DFT results

* Cu1 Ge1 Nd3 S7 in P6$_3$, at T = 300 K: r2SCAN frequency below which heat is carried (50%) 39 cm-1, frequency below which heat is carried (90%) 75 cm-1
* α-Na2PtO3 in C2/c, at 300 K: r2SCAN frequency below which heat is carried (50%) 86 cm-1, frequency below which heat is carried (90%) 161 cm-1
* PtSe2 in R-3m, at 300 K: r2SCAN+rVV10 frequency below which heat is carried (50%) 71 cm-1, frequency below which heat is carried (90%) 123 cm-1
* O9 Sr1 V4 in P4/n, at T = 600 K: r2SCAN+U frequency below which heat is carried (50%) 60 cm-1, frequency below which heat is carried (90%) 357 cm-1
* Hg1 Mg1 Se2 in Pmn2$_1$, at T = 300 K: r2SCAN+rVV10 frequency below which heat is carried (50%) 66 cm-1, frequency below which heat is carried (90%) 95 cm-1
* Cd1 Hg1 O2 in C2/m, at T = 600 K: r2SCAN frequency below which heat is carried (50%) 40 cm-1, frequency below which heat is carried (90%) 116 cm-1
* CaZnSi$_2$O$_6$ clinopyroxene, at T = 600 K: r2SCAN frequency below which heat is carried (50%) 95 cm-1, frequency below which heat is carried (90%) 497 cm-1
* Cu4 Hf1 Te4 in I$\bar{4}$2m, at T = 600 K: r2SCAN+rVV10 frequency below which heat is carried (50%) 31 cm-1, frequency below which heat is carried (90%) 59 cm-1
* Ba1 F8 Sc2 in C2/m, at T = 300 K: r2SCAN frequency below which heat is carried (50%) 75 cm-1, frequency below which heat is carried (90%) 268 cm-1
* B1 Bi1 Co2 O10 P2 in P2$_1$/m, at T = 600 K: r2SCAN+U frequency below which heat is carried (50%) 51 cm-1, frequency below which heat is carried (90%) 259 cm-1
* O2 Zr1 in Pnma, at T = 600 K: r2SCAN frequency below which heat is carried (50%) 90 cm-1, frequency below which heat is carried (90%) 311 cm-1
* α-CuAlCl$_4$, at T = 300 K: r2SCAN frequency below which heat is carried (50%) 25 cm-1, frequency below which heat is carried (90%) 52 cm-1
* B6 Ga1 O18 Sc1 Sr6 in R$\bar{3}$, at T = 600 K: r2SCAN frequency below which heat is carried (50%) 59 cm-1, frequency below which heat is carried (90%) 171 cm-1
* Cu1 F4 Pd1 in P2$_1$/c, at T = 300 K: r2SCAN+rVV10 frequency below which heat is carried (50%) 65 cm-1, frequency below which heat is carried (90%) 227 cm-1
* Ag1 Bi1 Se3 Sr1 in P2$_1$/m, at T = 300 K: r2SCAN+rVV10 frequency below which heat is carried (50%) 24 cm-1, frequency below which heat is carried (90%) 99 cm-1
* Al2 C1 N1 O1 Sc1 in R$\bar{3}$m, at T = 300 K: r2SCAN frequency below which heat is carried (50%) 111 cm-1, frequency below which heat is carried (90%) 331 cm-1
* Ba2 O6 Te1 Zn1 in Fm$\bar{3}$m, at T = 300 K: r2SCAN frequency below which heat is carried (50%) 81 cm-1, frequency below which heat is carried (90%) 373 cm-1
* grandidierite (MgAl$_3$SiO$_6$(BO$_3$)), at T = 600 K: r2SCAN frequency below which heat is carried (50%) 95 cm-1, frequency below which heat is carried (90%) 281 cm-1
* Al1 As1 Se1 Si1 in P3m1, at T = 600 K: r2SCAN+rVV10 frequency below which heat is carried (50%) 69 cm-1, frequency below which heat is carried (90%) 127 cm-1
* CaYBiSe4 in P2/m, at 600 K: r2SCAN+rVV10 frequency below which heat is carried (50%) 43 cm-1, frequency below which heat is carried (90%) 143 cm-1
* Cr3 Cu2 S8 Sn1 in R$\bar{3}$m, at T = 600 K: r2SCAN frequency below which heat is carried (50%) 41 cm-1, frequency below which heat is carried (90%) 98 cm-1
* Co5FeS8 in F-43m, at 600 K: r2SCAN frequency below which heat is carried (50%) 75 cm-1, frequency below which heat is carried (90%) 184 cm-1
* MgMnV(PO4)2F2 in P-1, at 600 K: r2SCAN+U frequency below which heat is carried (50%) 88 cm-1, frequency below which heat is carried (90%) 318 cm-1
* Co1 Cr1 La2 O6 in R$\bar{3}$, at T = 600 K: r2SCAN+U frequency below which heat is carried (50%) 88 cm-1, frequency below which heat is carried (90%) 372 cm-1
* Cd1 O3 Zn2 in Cc, at T = 300 K: r2SCAN frequency below which heat is carried (50%) 50 cm-1, frequency below which heat is carried (90%) 150 cm-1
* As1 Ca1 P2 in P$\bar{1}$, at T = 600 K: r2SCAN frequency below which heat is carried (50%) 56 cm-1, frequency below which heat is carried (90%) 137 cm-1
* Ba3 Mg1 O9 Rh2 in P6$_3$/mmc, at T = 300 K: r2SCAN frequency below which heat is carried (50%) 54 cm-1, frequency below which heat is carried (90%) 164 cm-1
* As2 La1 O2 Y1 Zn2 in P4mm, at T = 300 K: r2SCAN frequency below which heat is carried (50%) 61 cm-1, frequency below which heat is carried (90%) 362 cm-1
* CuGaI4 in I-4, at 300 K: r2SCAN+rVV10 frequency below which heat is carried (50%) 26 cm-1, frequency below which heat is carried (90%) 55 cm-1
* Br1 Cu1 Se2 in P2$_1$/c, at T = 300 K: r2SCAN+rVV10 frequency below which heat is carried (50%) 28 cm-1, frequency below which heat is carried (90%) 62 cm-1
* Gd2 O6 W1 in P2/c, at T = 600 K: r2SCAN frequency below which heat is carried (50%) 49 cm-1, frequency below which heat is carried (90%) 148 cm-1
* Sb2O5 in C2/c, at 600 K: r2SCAN frequency below which heat is carried (50%) 76 cm-1, frequency below which heat is carried (90%) 194 cm-1